Computed values

According to MACE-MPA-0 (machine-learned potential), HfTiS₄ [No. 7] has a minimum optical phonon frequency ω_min at the Γ point (imaginary modes negative) of 67.63 cm⁻¹.
At the DFT (PBEsol) level, PtAgCuZn [Pmm2] shows a minimum optical phonon frequency ω_min at the Γ point (imaginary modes negative) of 79.98 cm⁻¹.
At the RPBE level, In₂Al₅ [No. 12] shows a minimum optical phonon frequency ω_min at the Γ point (imaginary modes negative) of 17.03 cm⁻¹.
According to PET-OMAD-S (machine-learned potential), Al2CS [R3m] has a minimum optical phonon frequency ω_min at the Γ point (imaginary modes negative) of 147.1 cm⁻¹.
According to MACE-MPA-0 (machine-learned potential), Ag₂ZnSnO₄ [No. 12] has a minimum optical phonon frequency ω_min at the Γ point (imaginary modes negative) of 67.07 cm⁻¹.
According to SevenNet-l3i5 (machine-learned potential), MgZnF₄ [No. 113] has a minimum optical phonon frequency ω_min at the Γ point (imaginary modes negative) of 76.38 cm⁻¹.
According to DFT (PBE), Nb₂WCN₂ [No. 156] has a minimum optical phonon frequency ω_min at the Γ point (imaginary modes negative) of 149.3 cm⁻¹.
According to PET-OMat-S (machine-learned potential), Ti3Cu2Al [Pmmn] has a minimum optical phonon frequency ω_min at the Γ point (imaginary modes negative) of 75.59 cm⁻¹.
At the PET-OMat-S (machine-learned potential) level, PdNiGe₂ [No. 11] shows a minimum optical phonon frequency ω_min at the Γ point (imaginary modes negative) of 86.07 cm⁻¹.
At the DFT (PBEsol) level, Zr₂VN₃ [No. 164] (remark: doubtful) shows a minimum optical phonon frequency ω_min at the Γ point (imaginary modes negative) of 150.7 cm⁻¹.
According to DFT (PBEsol), LuGaO₃ [No. 12] has a minimum optical phonon frequency ω_min at the Γ point (imaginary modes negative) of 42.53 cm⁻¹.
At the DFT (PBE) level, Cd₃SSeTe [No. 8] shows a minimum optical phonon frequency ω_min at the Γ point (imaginary modes negative) of 37.25 cm⁻¹.
According to PET-OMAD-S (machine-learned potential), SnSi₂Ge₃ [No. 156] has a minimum optical phonon frequency ω_min at the Γ point (imaginary modes negative) of 40.88 cm⁻¹.
According to DFT (PBEsol), MgCd₂ZnO₄ [No. 156] has a minimum optical phonon frequency ω_min at the Γ point (imaginary modes negative) of 36.96 cm⁻¹.
At the MACE-MPA-0 (machine-learned potential) level, Pd6Ge2Si [P-62m] shows a minimum optical phonon frequency ω_min at the Γ point (imaginary modes negative) of 61.04 cm⁻¹.
According to SevenNet-l3i5 (machine-learned potential), CoAgCu₃ [No. 44] has a minimum optical phonon frequency ω_min at the Γ point (imaginary modes negative) of 70.52 cm⁻¹.